DFT results

Crystal & Space group & System & observed & Theory & Remark & Result \\
\hline
Cd16Ge15As32Te & P-4 & - & - & HSEsol & - & calculated band gap E_g 0.0 eV \\
La2MgTe3Se & No. 62 & - & - & DFT (r2SCAN) & - & bulk elastic modulus 40 GPa \\
AgAsO3 & No. 201 & ISPIN = 1 & - & DFT (r2SCAN) & - & formation energy -0.9 eV atom⁻¹ \\
TaNi4Pb intermetallic & No. 129 & - & - & DFT (r2SCAN) & - & cell volume per atom 15 Å^3/atom \\
lutetium copper aluminum silicide Lu3Cu3AlSi2 & No. 36 & (201) facet & - & DFT (r2SCAN) & - & surface formation energy 1.6 J m-2 \\
(310)-oriented ordered Ba0.5Sr0.5I2 surface & No. 19 & - & - & r2SCAN+rVV10 & - & surface formation energy 0.3 J m-2 \\
silver zinc telluride AgZnTe2 & No. 122 & (100) facet & - & DFT (r2SCAN) & - & E_vac − E_F 5.1 eV \\
Zn14InGa3O20 & P2/m & - & - & DFT (PBEsol) & - & net magnetic moment μ 0.0 Bohr magnetons per atom \\
thallium niobium oxide TlNbO3 & No. 99 & - & - & r2SCAN+rVV10 & - & bulk elastic modulus 59 GPa \\
Li3MgMnAl3O8 & No. 166 & - & - & r2SCAN+U & - & max. atomic moment 4.17 μ_B; magnetization 0.00 T; energy gain of the FM state over the most stable alternative spin configuration -4 meV per magnetic atom \\
GeS2 & No. 6 & - & - & r2SCAN+rVV10 & - & net magnetic moment μ 0.0 Bohr magnetons per atom \\
YRhAsO & P4/nmm & - & - & DFT (PBEsol) & - & mass per unit volume 7.42 g/cc; N(E_F) 0.45 per eV per atom \\
magnesium mercury telluride MgHg2Te3 & No. 156 & - & - & r2SCAN+rVV10 & - & calculated band gap E_g 0.2 eV \\
Ag7Al2 intermetallic & No. 164 & - & - & DFT (r2SCAN) & - & mass per unit volume 8.85 g/cc; cohesive energy 3.04 eV atom⁻¹; N(E_F) 0.267 per eV per atom \\
iron oxide Fe2O3 & No. 60 & - & Fe2O3 (α, corundum, R-3c): ordered moment 5 μB (for Fe, approximate, neutron diffraction); Fe2O3 (γ (maghemite)): saturation magnetisation 0.524 T & hybrid DFT (HSE06) & - & max. atomic moment 3.66 μ_B; magnetization 0.00 T; energy gain of the FM state over the most stable alternative spin configuration -335 meV per magnetic atom \\
Al2GeSe & No. 122 & - & - & the study of doping limits (r2SCAN, against HSE06's band edges) & - & lowest Fermi level attainable by p-type doping, referenced to the VBM 0.36 eV; n-type doping limit (E_CBM − E_F) 0.27 eV; doping limit (lesser of n-type and p-type) 0.27 eV \\
Ag2TiAl intermetallic & No. 99 & - & - & DFT (r2SCAN) & - & mass per unit volume 7.25 g/cc; energy relative to competing phases 38 meV per atom; cohesive energy 3.69 eV atom⁻¹; N(E_F) 0.36 per eV per atom \\
barium copper sulfide Ba2CuS3 & No. 71 & - & - & r2SCAN+rVV10 & - & bulk elastic modulus 52 GPa \\
Ag2HgGeSe2S2 & No. 5 & interstitial hydrogen (H_i) & - & r2SCAN+rVV10, against HSE06's band edges & - & defect formation energy of interstitial hydrogen in the +1 charge state for E_F at the top of the valence band 0.34 eV \\
barium molybdenum oxide Ba2MoO5 & No. 33 & (100) facet & - & DFT (r2SCAN) & - & surface formation energy 0.6 J m-2 \\
K2Pt & I4/mcm & - & - & r2SCAN+rVV10 & the magnetic order is undecided & net magnetic moment μ 0.1 Bohr magnetons per atom \\
cesium zinc beryllium telluride Cs2Zn2BeTe4 & No. 72 & - & - & DFT (r2SCAN) & - & formation energy -0.8 eV atom⁻¹ \\
ScTi2W2NiCu3 & I4mm & - & - & DFT (r2SCAN) & - & mean E_vac for a set of vacancies 1.61 eV \\
(001)-oriented orthorhombic perovskite CaHfO3 surface & - & - & - & r2SCAN+rVV10 & - & ionization potential (IP) 6.2 eV \\
cesium tantalum phosphide Cs3TaP8 & No. 140 & - & - & vdW-DF-cx & - & net magnetic moment μ 0.0 Bohr magnetons per atom \\
SiC & No. 61 & - & - & a calculation of effective masses (r2SCAN on HSE06's structure, without spin-orbit coupling) & - & separation ΔE between the top valence band and the next lower band at the hole band edge 0.22 eV \\
BaCu3 intermetallic & No. 160 & - & - & DFT (r2SCAN) & - & bulk elastic modulus 30 GPa \\
NaCa3GeSe3 & No. 111 & - & - & DFT (r2SCAN) & - & G-modulus 23 GPa; Young's modulus (Y) 58 GPa \\
magnesium titanium nitride MgTiN2 & No. 166 & - & - & hybrid DFT (HSE06) & - & calculated band gap E_g 1.3 eV \\
Sr6CaZr(BO3)6 & No. 148 & - & - & r2SCAN+rVV10 & - & bulk elastic modulus 78 GPa \\
aluminum technetium nitride AlTcN2 & No. 115 & - & - & DFT (r2SCAN) & - & G-modulus 77 GPa; Young's modulus (Y) 208 GPa \\
CuHg2BS4 & I-4 & (103) surface & - & DFT (r2SCAN) & - & surface formation energy 0.4 J m-2 \\